Calculated properties

- alpha-LaB3O6, holes: HSE06 + spin-orbit coupling S (600 K, doping 1e+18 cm⁻³) 784 uV/K, S (600 K, doping 1e+19 cm⁻³) 586 uV/K, S (600 K, doping 1e+20 cm⁻³) 387 uV/K, S (600 K, doping 1e+21 cm⁻³) 188 uV/K
- orthorhombic BaSrMnS3 (barium strontium manganese sulfide) [#62], 300 K: r2SCAN+rVV10 phonon thermal conductivity (κph) 2.5 W m⁻¹ K⁻¹, phonon thermal conductivity of the isotopically pure crystal 2.5 W m⁻¹ K⁻¹, lattice contribution to the thermal conductivity with 100 nm grains 1.8 W m⁻¹ K⁻¹, lattice thermal diffusivity (D_lat) 1.6 mm²/s, CV/V 1.53 MJ/(m³ K), heat-capacity-weighted mean anharmonic linewidth relative to frequency (%) 1.6